Computed values

wurtzite gallium(III) nitride (space group P6₃mc), complex of substitutional Be on the Ga site and substitutional S on the N site, charge 0, Cs symmetry, local vibrational mode: the highest of 5, in a phonon gap by DFT (r2SCAN) => mode kinetic energy fraction on the defect Be 0.29, fractional contribution to the mode's kinetic energy from the larger contributor of 2 nitrogen atoms 1.75 Å from the defect's beryllium 0.24, mode kinetic energy fraction on N at 1.75 Å from the defect Be atom (lower value of 2 such neighbors) 0.23, modal KE fraction (S neighbour, 2.14 Å from defect Be) 0.03, modal KE fraction (N neighbour, 1.76 Å from defect Be) 0.02, inclination to the c axis of the motion of the beryllium atom in the defect 90 °
zinc-blende InP (space group F-43m), Be on In's site next to N on P's site, charge +2, Cs symmetry, local vibrational mode: the highest of 9 found about its light atoms, shared by the defect's Be and N by DFT (r2SCAN) => mode kinetic energy fraction on the defect N 0.59, mode kinetic energy fraction on the defect Be 0.34, fractional contribution to the mode kinetic energy from a P neighbour 1.62 Å away from the N of the defect 0.07, angular deviation from ⟨111⟩ of the motion of the nitrogen atom in the defect 13 °
α-quartz GeO2 (space group P3121), Hf on Ge's site next to Si on Ge's site, charge 0, C1 symmetry, local vibrational mode: the 7th highest of 9, in a phonon gap by DFT (r2SCAN) => fraction of the mode's kinetic energy on a nearby Ge atom (smaller contribution of 2 such atoms) 0.03
4H-silicon carbide, complex of substitutional Mg on the Si site and antisite Si on the C sublattice, 4H polytype, charge -1, C3v symmetry, local vibrational mode: the 4th highest of 4, mostly of atoms other than the defect's Mg, in a phonon gap by DFT (r2SCAN) => squared amplitude of the normalised mass-weighted eigenvector on a Si atom 2.62 Å from the defect Mg, smaller of 2 such values 0.03